[DD-r2SCAN] theta-Al2O3 [C2/m, monoclinic], O vacancy defect (VO), O site with Al coordination number 3 and average bond distance 1.83 Å, supercell moment 1 μB for charge +1, 0 μB for charge 0, metastable atomic arrangement for charge 0 (remark: one charge is never the lowest (negative U)): ΔQ (+1/0) = 2.17 amu^½ Å, largest atomic displacement between the +1 and 0 charge states = 0.25 Å
[DFT-r2SCAN] MgO, Ti-on-Mg substitution (TiMg), spin magnetic moments of 0 and 1 μB in charge states +2 and +1, respectively: ΔQ (+2/+1) = 1.10 amu^½ Å, largest atomic displacement between the +2 and +1 charge states = 0.11 Å
[DFT-HSE06] V_O near the interfaces of a HfO2/SiO2 bilayer on Si(110), Si(110)/a-SiO2 interface 1, upper Si face, 1.2 Å inside the SiO2, site with 2 nearest-neighbor Si (remark: one site in one model; one charge is only metastable; the defect moves or rebonds away from this site; this method missed its lab check; includes rebonding): ΔQ (+2/0) = 21.2 amu^½ Å
[HISS] bixbyite Y2O3, Bi-on-Y substitution (BiY), 6-fold O-coordinated Y site, mean distance 2.28 Å, total magnetic moment 0 μB for q = +2 and 1 μB for q = +1 (remark: one charge is never the lowest (negative U)): ΔQ (+2/+1) = 1.72 amu^½ Å, largest atomic displacement between the +2 and +1 charge states = 0.15 Å
[HISS] quartz (SiO2) [P3_221, trigonal], Mg-on-Si substitution complexed with an O vacancy defect (MgSi–VO), net magnetization 0 μB (q = 0), 1 μB (q = -1), metastable geometry for q = -1: ΔQ (0/-1) = 10.90 amu^½ Å, largest atomic displacement between the 0 and -1 charge states = 1.01 Å
[HISS] β-Si3N4 [P6_3/m, hexagonal], N vacancy defect complexed with a H interstitial (v_N–H_i), N site with Si coordination number 3 and average bond distance 1.73 Å, supercell moment 1 μB for charge +1, 0 μB for charge 0, metastable atomic arrangement for charge 0 (remark: one charge is never the lowest (negative U)): ΔQ (+1/0) = 2.74 amu^½ Å, largest atomic displacement between the +1 and 0 charge states = 0.30 Å
[DFT-HSE06] GaSb, Cu-on-Ga substitution (CuGa), spin magnetic moments of 1 and 0 μB in charge states -1 and -2, respectively (remark: depends on the cell's size): ΔQ (-1/-2) = 1.42 amu^½ Å, largest atomic displacement between the -1 and -2 charge states = 0.04 Å
[DFT-HSE06] interstitial Si near the interface of SiO2 on Si(001) (model 3), in a-SiO2, 2.3 Å from interface 1, nearest neighbours 2 O + 2 Si (q = +2) and 3 Si (q = -2) (remark: one site in one model; one charge is only metastable; includes a wider rearrangement of the stack; the defect moves or rebonds away from this site; not converged with the cell's size; its depth differs with its charge; this method missed its lab check; includes rebonding): ΔQ (0/-2) = 23.1 amu^½ Å